Formula  Case  Theory  Remark  Length of the shortest silicon–nitrogen bond [Å]  Maximum Si–N bond length [Å]  Si–Cl bond length to the adsorbate [Å]
beta-Si3N4 (0001) (clean surface)  surface Si atom (bonded to 3 N, and to Cl of the adsorbate; 0.3 Å below the adsorbate-free surface's top heavy atom) beside reacted SiCl4 (split into Cl3Si (on N and Si) and Cl (on Si)), at a coverage of 0.67/nm²  r2SCAN+rVV10  the surface is metastable, as it has a lower form; other products may be lower  1.61  1.77  2.31